Q: What does PBEsol give for cubic ordered CdTe<sub>0.75</sub>S<sub>0.25</sub> [Pm-3m]?
A: The D(E) averaged from about 0.2 eV below to about 0.2 eV above E<sub>F</sub> is 0.445 states/eV per atom.

Task: estimate the PBEsol result for CuGe2As3 [Imm2] (remark: doubtful: the average over energy may be far from the value at the Fermi level itself, and can even change the other way).
Answer: D(E) averaged from about 0.2 eV below to about 0.2 eV above E<sub>F</sub> 0.117 states/eV per atom

Task: estimate the r2SCAN result for orthorhombic intermetallic Co<sub>2</sub>Pt<sub>2</sub>NiAl<sub>5</sub> [Amm2] (+2.4% uniaxial strain along [010], other dimensions held).
Answer: D(E) averaged from about 0.2 eV below to about 0.2 eV above E<sub>F</sub> 0.404 states/eV per atom and spin polarisation in the vicinity of the Fermi level -14.39 %

Q: What does BEEF-vdW give for trigonal STe<sub>5</sub>Ti<sub>3</sub> [P3m1]?
A: The D(E) averaged from about 0.2 eV below to about 0.2 eV above E<sub>F</sub> is 0.493 states/eV per atom.